1. Sn$_2$Ge$_2$SSe$_3$ (space group Pm, No. 6), neutral missing Ge atom (site 2 of 4), 32-atom cell, from the pure elements: LDA ΔE$_f$ 1.36 eV
2. Ni3Sn-type Mg$_3$Cd, neutral C at an interstitial site, 24-atom cell, Cd-rich: PBEsol+D3(BJ) (remark: doubtful: it includes the strain energy of another functional's geometry) ΔE$_f$ 1.15 eV
3. Sn$_2$Si$_3$C$_4$Ge (space group Cm, No. 8), neutral Ge-on-Si antisite (site 2 of 3), 30-atom cell, from the pure elements: PBEsol (remark: doubtful: it includes the strain energy of another functional's geometry) ΔE$_f$ 0.99 eV
4. Mo2Se3Te (space group P3m1), neutral Te vacancy, 24-atom cell, from the pure elements: PBE+D3(BJ) ΔE$_f$ 2.31 eV
5. BiSbSe$_2$Te (space group R3m, No. 160), neutral Sb-on-Te antisite, 35-atom cell, from the pure elements: PBE+D3(BJ) ΔE$_f$ 1.05 eV
6. InAu$_7$O$_4$ (space group C2/m, No. 12), neutral missing Au atom (site 4 of 4), 36-atom cell, from the pure elements: r2SCAN ΔE$_f$ -0.22 eV
7. Be$_4$CuCd (space group F-43m, No. 216), neutral missing Cu atom, 24-atom cell, from the pure elements: WC (remark: doubtful: it includes the strain energy of another functional's geometry) ΔE$_f$ 1.57 eV
8. Ga$_3$Al$_4$P$_7$ (space group R3m, No. 160), neutral Cu at an interstitial site, 42-atom cell, from the pure elements: LDA (remark: doubtful: it includes the strain energy of another functional's geometry) ΔE$_f$ 1.77 eV
9. TaNb$_2$MoAl$_{12}$ (space group Pmmm, No. 47), neutral Mo-on-Nb antisite, 32-atom cell, from the pure elements: rev-vdW-DF2 (remark: doubtful: it includes the strain energy of another functional's geometry) ΔE$_f$ 0.72 eV
10. CuAu-I ordered InGaAs$_2$ (space group P-4m2, No. 115), neutral Ga-on-As antisite, 32-atom cell, from the pure elements: PET-OMAD-S (machine-learned potential) ΔE$_f$ 1.66 eV
11. HfTiO$_4$ (space group P2$_1$, No. 4), neutral missing Ti atom, 24-atom cell, from the pure elements: r2SCAN (remark: doubtful: it includes the strain energy of another functional's geometry) ΔE$_f$ 15.58 eV
12. GaBP$_2$ (space group P3m1, No. 156), neutral B-on-P antisite (next to 3 B and 1 Ga), 36-atom cell, from the pure elements: PBEsol ΔE$_f$ 2.24 eV